compound	space group	functional	specific surface energy [J/m²]
CsCl-type VFe(221) surface	-	DFT-r2SCAN	2.73
trigonal Mn2Co3Al(0001) surface	P-3m1, #164	DFT-r2SCAN	2.73
B2 YMg(210) surface	-	DFT-r2SCAN	1.12
monoclinic Hf2CuAs(012) surface	P21/m, #11	r2SCAN+rVV10	1.87